Calculated properties

At the HSE06+D3 level, SnF4 (C2/c) (at 4 GPa) shows a theoretical smallest direct gap of 5.602 eV. According to PET-OMAD-S (machine-learned potential), monoclinic Ag1 Al1 Cu4 (C2/m, No. 12) has a heat of formation of -0.07 eV atom⁻¹. At the M06-SX level, rhombohedral cadmium selenide (R-3m, No. 166) (in the unit cell of CdTe) shows a theoretical bandgap energy of 1.48 eV. Measurements on unstrained CdSe (hexagonal (α)) find a band gap of 1.7 eV (direct). At the PET-OMat-S (machine-learned potential) level, tetragonal Ge4 La4 Pb1 Sn1 (P4/m, No. 83) shows a heat of formation of -0.79 eV atom⁻¹. At the r²SCAN level, TiNbMo14 (Cmmm) shows an a-axis lattice constant of 6.330 angstrom, a length of lattice vector b of 8.958 angstrom, a cell length c of 8.930 angstrom, a crystal density of 9.733 g/cc and an average nearest-neighbor distance ⟨dNN⟩ of 2.723 angstrom. At the r²SCAN level, triclinic Fe9 O10 (P-1, No. 2) (remark: not the ground state) shows an a-axis lattice constant of 5.126 angstrom, a length of lattice vector b of 6.014 angstrom, a cell length c of 6.769 angstrom, a crystal density of 5.787 g/cc and an average nearest-neighbor distance ⟨dNN⟩ of 2.036 angstrom. According to r²SCAN, orthorhombic Al3 Y2 (Cmcm, No. 63) has a compression modulus of 71 GPa. At the LDA level, triclinic C16H30Si2 (P-1, No. 2) (1 GPa) (remark: doubtful) shows an electron effective mass m* of 4.95 mₑ.